Computed values

- YIr2Si2 (I4/mmm), r2SCAN structure: PBEsol + Boltzmann transport with a constant mean free path (remark: not checked against measurements) transverse orbital magnetoresistance Δρ/ρ at Bλ = 100 T nm (averaged over three axes) 0.58 %, transverse orbital magnetoresistance Δρ/ρ at Bλ = 1000 T nm (averaged over three axes) 19 %, longitudinal orbital MR (three-axis average, field × mean free path = 100 T nm) 0.38 %, longitudinal orbital MR (three-axis average, field × mean free path = 1000 T nm) 12 %